First-principles data

When Cu on Zn's site next to Na on Zn's site in wurtzite ZnO [P63mc] (charge 0, spin 1, about Cs symmetry, nucleus: Zn with 4 O at 1.95 to 2.03 Å, 3.22 Å from the atom with the most spin, mean of 2 alike) is calculated with hybrid DFT (HSE06), the quadrupole coupling constant of ⁶⁷Zn is 13.2 MHz, the η_Q is 0.05, the atomic spin population (Voronoi partitioning) is 0.004 electrons, the site-projected net spin of s character (PAW sphere) is -0.001 electrons and the d-projected spin magnetization within the atom's PAW sphere is 0.005 electrons.